Calculated properties

orthorhombic Na2InPuF8 [Pmmm] / DFT (r2SCAN) / a-axis hole effective mass 14 m_e
rhombohedral HgAs [R-3m] / r2SCAN+rVV10 / hole effective mass in the ab plane 4.0 m_e / c-axis hole mass mh,c 0.082 m_e
Tb(CH3ON)2(HCO2)3 [C2] / DFT (r2SCAN) / hole effective mass at 13° from the c* axis 2.8 m_e / hole effective mass along b 10 m_e / effective mass of holes at 13° to the a-axis 13 m_e
trigonal ordered K1.5Na0.5PO3F [P-3m1] / DFT (r2SCAN) / hole effective mass in the ab plane 2.0 m_e
triclinic Mg4CoO5 [P-1] / r2SCAN+U / effective mass of holes at an angle of 18° to [111] 20 m_e / effective mass of holes at an angle of 4° to [10−1] 43 m_e
orthorhombic Ag3VO4 (silver orthovanadate) [Pmn21] / DFT (r2SCAN) / c-axis hole mass mh,c 1.1 m_e / a-axis hole effective mass 2.0 m_e / hole effective mass along b 6.1 m_e
ScOF [Pbca] / DFT (r2SCAN) / a-axis hole effective mass 0.96 m_e / c-axis hole mass mh,c 8.3 m_e / hole effective mass along b 11 m_e
trigonal Rb3ZnMn2F9 [P-3m1] / r2SCAN+U / hole effective mass in the ab plane 16 m_e
trigonal Li2NpBr6 [P-31m] / r2SCAN+rVV10 / hole effective mass in the ab plane 5.4 m_e / c-axis hole mass mh,c 1.1 m_e
monoclinic K3TlBr6 [P21/c] / r2SCAN+rVV10 / out-of-plane hole effective mass (⊥ ab) 5.4 m_e / hole effective mass along b 26 m_e / a-axis hole effective mass 30 m_e
monoclinic Cs2Co3(N3)8 [P21/c] / DFT (r2SCAN) / hole effective mass along b 20 m_e
monoclinic CeCd2MnO6 [P21/c] / r2SCAN+U / hole effective mass along b 1.6 m_e / out-of-plane hole effective mass (⊥ ab) 2.7 m_e / a-axis hole effective mass 3.6 m_e
triclinic C5H8LiNO4 [P1] / r2SCAN+rVV10 / effective mass of holes at an angle of 9° to [1−10] 2.2 m_e / effective mass of holes at an angle of 13° to [110] 7.4 m_e
monoclinic Na4CdH6 [Cc] / DFT (r2SCAN) / hole effective mass along b 1.8 m_e / hole effective mass at 5° from the c* axis 3.2 m_e / effective mass of holes at 5° to the a-axis 3.7 m_e
triclinic V2Te2O7F2 [P-1] / r2SCAN+U+rVV10 / mh* (21° from c) 5.6 m_e / hole effective mass at 21° from the normal to the bc plane 18 m_e / effective hole mass at 4 degrees from the direction perpendicular to the a–c plane 38 m_e
orthorhombic C4H6N2OS [P212121] / r2SCAN+rVV10 / hole effective mass along b 2.4 m_e / a-axis hole effective mass 6.2 m_e / c-axis hole mass mh,c 9.4 m_e
layered antiperovskite Li7O2Br3 / DFT (r2SCAN) / hole effective mass in the ab plane 1.9 m_e / c-axis hole mass mh,c 5.1 m_e
T-La2CuO4 [I4/mmm] / DFT (r2SCAN) / hole effective mass in the ab plane 1.1 m_e / c-axis hole mass mh,c 3.2 m_e
Cs2LiSrCl5 [Cmc21] / r2SCAN+rVV10 / a-axis hole effective mass 6.8 m_e / c-axis hole mass mh,c 15 m_e
trigonal Tl2PdF6 [P-3m1] / DFT (r2SCAN) / hole effective mass in the ab plane 1.9 m_e / c-axis hole mass mh,c 2.5 m_e
orthorhombic Li2CrO4·2H2O [P212121] / DFT (r2SCAN) / hole effective mass along b 25 m_e / c-axis hole mass mh,c 35 m_e
La3FeSiS7 [P63] / DFT (r2SCAN) / c-axis hole mass mh,c 2.4 m_e
rhombohedral NaTl2V3F12 [R-3m] / r2SCAN+U / hole effective mass in the ab plane 4.4 m_e / c-axis hole mass mh,c 35 m_e
Tl2Mg3Cl8 [C2/m] / r2SCAN+rVV10 / effective mass of holes at 3° to the a-axis 0.58 m_e / hole effective mass at 3° from the c* axis 1.5 m_e / hole effective mass along b 5.1 m_e
monoclinic CuSeO3 (copper selenite) [C2/m] / r2SCAN+rVV10 / effective mass of holes at 4° to the a-axis 2.7 m_e / hole effective mass along b 24 m_e / hole effective mass at 4° from the c* axis 25 m_e
beta-zinc oxalate / DFT (r2SCAN) / effective mass of holes at 2° to the a-axis 0.73 m_e / hole effective mass along b 3.3 m_e / hole effective mass at 2° from the c* axis 3.5 m_e
orthorhombic TeO2 (tellurium dioxide) [Ima2] / DFT (r2SCAN) / a-axis hole effective mass 1.4 m_e / c-axis hole mass mh,c 2.0 m_e / hole effective mass along b 9.3 m_e
LiCu2F4 [P21/m] / DFT (r2SCAN) / [10−1] hole mass 9.1 m_e
tetragonal CsCeTe4 [P4/nbm] / r2SCAN+rVV10 / hole effective mass in the ab plane 1.4 m_e
monoclinic C14H16N14Zn [C2/m] / r2SCAN+rVV10 / mh* (8° from c) 5.3 m_e / hole effective mass at 8° from the normal to the bc plane 10 m_e / hole effective mass along b 28 m_e
monoclinic C16H8Br2N2 [Cc] / r2SCAN+rVV10 / mh* (2° from c) 4.7 m_e / hole effective mass along b 12 m_e / hole effective mass at 2° from the normal to the bc plane 16 m_e
orthorhombic HfO2 (hafnia) [P21212] / DFT (r2SCAN) / hole effective mass along b 1.8 m_e / a-axis hole effective mass 2.3 m_e / c-axis hole mass mh,c 4.9 m_e